First-principles data

reaction Ir(cod)(Cp)* → Ir(Cp)* + cod* on Ir(111) precovered with 1.2 (Cp) per nm², 1.61 nm² cell, cod: 1,5-cyclooctadiene / rev-vdW-DF2 (remark: this method missed its lab check on clean surfaces' barriers; a stray imaginary mode, so a lower structure may lie near; DFT didn't follow the whole path; it binds differently on the clean surface; the clean surface's value is doubtful) / ΔETS relative to the clean surface (gas-phase reference for both): 0.57 eV
the reaction Ru(Me-amd)2(CO)2* → Ru(Me-amd)(CO)2* + Me-amd* on Ru(0001) precovered with 1.9 Me-amd per nm², 1.59 nm² cell, Me-amd: N,N'-dimethylacetamidinate / r2SCAN+rVV10//rev-vdW-DF2 (remark: the same calculation in rev-vdW-DF2 missed its lab check on clean surfaces' barriers; the clean surface was searched harder than the layer; it binds differently on the clean surface) / ΔETS relative to the clean surface (gas-phase reference for both): 1.31 eV
reaction Rh(acac)(cod)* → Rh(cod)* + acac* on Rh(111) precovered with 7.6 O per nm², 1.57 nm² cell, acac: acetylacetonate, cod: 1,5-cyclooctadiene / r2SCAN+rVV10//rev-vdW-DF2 (remark: the same calculation in rev-vdW-DF2 missed its lab check on clean surfaces' barriers; the layer has a lower arrangement that the search missed; the layer rearranges into a higher form than its reference, and a lower one may exist; the search may have missed a lower arrangement of the layer; the slab's lower magnetic state isn't used; the clean surface's value is doubtful) / ΔETS relative to the clean surface (gas-phase reference for both): 1.65 eV